Calculated properties

Calculations on the etch step *W + *OH + HF(g) → *W-F + H2O(g) (HF turning OH into H2O; once the site has reacted with 1 HF) on W(110), with half a layer of O in threefold hollows (2×1) (1.13 nm² cell) with r2SCAN+rVV10 yield a new tungsten–fluorine bond length in the product of 1.90 Å.